Task: estimate the r²SCAN+U result for monoclinic Al2 Ba2 Co1 F14 Mn1 (C2/c).
Answer: bulk-to-shear modulus ratio 2.37, longitudinal wave velocity 5.08 km s⁻¹, speed of sound (transverse waves) 2.64 km s⁻¹, Debye sound velocity v$_D$ 2.95 km s⁻¹, Debye temperature θ$_D$ 377 K and minimum lattice thermal conductivity κ$_{min}$ 1.1 W/(m·K)

Task: estimate the r2SCAN result for orthorhombic Sn3 Y4 Zn1 (Pmm2).
Answer: DOS at E$_F$ 0.62 per eV per atom